| compound | symmetry | functional | result |
|---|---|---|---|
| IrGe | P6<sub>3</sub>/mmc | r2SCAN | ε<sub>2</sub>^inter(0.5 eV) 3.9; ε<sub>2</sub>^inter(0.75 eV) 6.9; ε<sub>2</sub>^inter(1 eV) 15; ε<sub>2</sub>^inter(1.25 eV) 22; ε<sub>2</sub>^inter(1.5 eV) 28; ε<sub>2</sub>^inter(2 eV) 19 |
| La<sub>2</sub>YSb<sub>3</sub> | Immm | r2SCAN+rVV10 | ε<sub>2</sub>^inter(3 eV) 11; ε<sub>2</sub>^inter(5 eV) 10 |
| Ca<sub>2</sub>LaPt<sub>9</sub> | R-3m | r2SCAN | ε<sub>2</sub>^inter(0.5 eV) 59; ε<sub>2</sub>^inter(0.75 eV) 51; ε<sub>2</sub>^inter(1 eV) 47; ε<sub>2</sub>^inter(1.25 eV) 40; ε<sub>2</sub>^inter(1.5 eV) 35; ε<sub>2</sub>^inter(2 eV) 23 |
| SrAg8Al4 | I4/mmm | r2SCAN | ε<sub>2</sub>^inter(0.5 eV) 89; ε<sub>2</sub>^inter(0.75 eV) 51; ε<sub>2</sub>^inter(1 eV) 38; ε<sub>2</sub>^inter(1.25 eV) 36; ε<sub>2</sub>^inter(1.5 eV) 27; ε<sub>2</sub>^inter(2 eV) 16 |
| Sr4ZnTi3O12 | Im-3m | r2SCAN | ε<sub>2</sub>^inter(3 eV) 0.19; ε<sub>2</sub>^inter(5 eV) 5.1 |
| Y<sub>4</sub>PtZn<sub>2</sub>Al | R-3m | r2SCAN | ε<sub>2</sub>^inter(0.5 eV) 65; ε<sub>2</sub>^inter(0.75 eV) 40; ε<sub>2</sub>^inter(1 eV) 22; ε<sub>2</sub>^inter(1.25 eV) 19; ε<sub>2</sub>^inter(1.5 eV) 20; ε<sub>2</sub>^inter(2 eV) 16 |
| La2Ir2In | P4/mbm | r2SCAN | ε<sub>2</sub>^inter(0.5 eV) 57; ε<sub>2</sub>^inter(0.75 eV) 57; ε<sub>2</sub>^inter(1 eV) 45; ε<sub>2</sub>^inter(1.25 eV) 37; ε<sub>2</sub>^inter(1.5 eV) 33; ε<sub>2</sub>^inter(2 eV) 22 |
| Pt<sub>2</sub>ZnAl | P4/mmm | r2SCAN | ε<sub>2</sub>^inter(3 eV) 13; ε<sub>2</sub>^inter(5 eV) 6.4 |
| SmCu2Ge2 | I4/mmm | r2SCAN | ε<sub>2</sub>^inter(3 eV) 13; ε<sub>2</sub>^inter(5 eV) 10 |
| Hf<sub>4</sub>AuAlC<sub>2</sub> | P-6m2 | r2SCAN | ε<sub>2</sub>^inter(0.5 eV) 34; ε<sub>2</sub>^inter(0.75 eV) 31; ε<sub>2</sub>^inter(1 eV) 33; ε<sub>2</sub>^inter(1.25 eV) 18; ε<sub>2</sub>^inter(1.5 eV) 19; ε<sub>2</sub>^inter(2 eV) 11 |
| La5AuS4 | C2/m | r2SCAN+rVV10 | ε<sub>2</sub>^inter(0.5 eV) 48; ε<sub>2</sub>^inter(0.75 eV) 42; ε<sub>2</sub>^inter(1 eV) 30; ε<sub>2</sub>^inter(1.25 eV) 19; ε<sub>2</sub>^inter(1.5 eV) 9.2; ε<sub>2</sub>^inter(2 eV) 3.7 |
| La<sub>2</sub>NiPd<sub>3</sub>As<sub>4</sub> | P-4m2 | r2SCAN | ε<sub>2</sub>^inter(3 eV) 10; ε<sub>2</sub>^inter(5 eV) 7.6 |
| LaAuZn<sub>2</sub> | Cmcm | r2SCAN | ε<sub>2</sub>^inter(0.5 eV) 76; ε<sub>2</sub>^inter(0.75 eV) 56; ε<sub>2</sub>^inter(1 eV) 37; ε<sub>2</sub>^inter(1.25 eV) 24; ε<sub>2</sub>^inter(1.5 eV) 20; ε<sub>2</sub>^inter(2 eV) 22 |
| BiNbSe<sub>2</sub> | R-3m | r2SCAN | ε<sub>2</sub>^inter(3 eV) 6.7; ε<sub>2</sub>^inter(5 eV) 6.7 |
| SrMgZnSn<sub>2</sub> | I-4m2 | r2SCAN | ε<sub>2</sub>^inter(3 eV) 18; ε<sub>2</sub>^inter(5 eV) 5.4 |
| Cu9GaAl2 | P4/mmm | r2SCAN | ε<sub>2</sub>^inter(0.5 eV) 34; ε<sub>2</sub>^inter(0.75 eV) 7.8; ε<sub>2</sub>^inter(1 eV) 3.1; ε<sub>2</sub>^inter(1.25 eV) 1.9; ε<sub>2</sub>^inter(1.5 eV) 1.5; ε<sub>2</sub>^inter(2 eV) 4.3 |
| ordered ScMg<sub>0.5</sub>Zn<sub>0.5</sub> | P4/mmm | r2SCAN | ε<sub>2</sub>^inter(0.5 eV) 62; ε<sub>2</sub>^inter(0.75 eV) 32; ε<sub>2</sub>^inter(1 eV) 41; ε<sub>2</sub>^inter(1.25 eV) 26; ε<sub>2</sub>^inter(1.5 eV) 22; ε<sub>2</sub>^inter(2 eV) 15 |
| Ca<sub>2</sub>Zn<sub>3</sub>GaAl<sub>4</sub> | P-4m2 | r2SCAN | ε<sub>2</sub>^inter(0.5 eV) 27; ε<sub>2</sub>^inter(0.75 eV) 20; ε<sub>2</sub>^inter(1 eV) 19; ε<sub>2</sub>^inter(1.25 eV) 15; ε<sub>2</sub>^inter(1.5 eV) 20; ε<sub>2</sub>^inter(2 eV) 27 |
| Y<sub>3</sub>Ni<sub>4</sub>Ga<sub>4</sub> | I-43m | r2SCAN | ε<sub>2</sub>^inter(0.5 eV) 43; ε<sub>2</sub>^inter(0.75 eV) 53; ε<sub>2</sub>^inter(1 eV) 26; ε<sub>2</sub>^inter(1.25 eV) 24; ε<sub>2</sub>^inter(1.5 eV) 26; ε<sub>2</sub>^inter(2 eV) 20 |
| Mg<sub>2</sub>AuGa<sub>2</sub> | C2/m | r2SCAN | ε<sub>2</sub>^inter(3 eV) 14; ε<sub>2</sub>^inter(5 eV) 3.5 |
| Hf<sub>2</sub>GeAs | P4/mmm | r2SCAN | ε<sub>2</sub>^inter(3 eV) 16; ε<sub>2</sub>^inter(5 eV) 13 |
| ScMgPd<sub>4</sub>Sn<sub>2</sub> | R-3m | r2SCAN | ε<sub>2</sub>^inter(3 eV) 10; ε<sub>2</sub>^inter(5 eV) 8.1 |
| Ca<sub>5</sub>ZnPb<sub>3</sub> | P6<sub>3</sub>/mcm | r2SCAN | ε<sub>2</sub>^inter(0.5 eV) 40; ε<sub>2</sub>^inter(0.75 eV) 15; ε<sub>2</sub>^inter(1 eV) 15; ε<sub>2</sub>^inter(1.25 eV) 21; ε<sub>2</sub>^inter(1.5 eV) 19; ε<sub>2</sub>^inter(2 eV) 18 |
| Au<sub>8</sub>Ga<sub>3</sub> | Cmmm | r2SCAN | ε<sub>2</sub>^inter(0.5 eV) 139; ε<sub>2</sub>^inter(0.75 eV) 70; ε<sub>2</sub>^inter(1 eV) 34; ε<sub>2</sub>^inter(1.25 eV) 23; ε<sub>2</sub>^inter(1.5 eV) 17; ε<sub>2</sub>^inter(2 eV) 9.1 |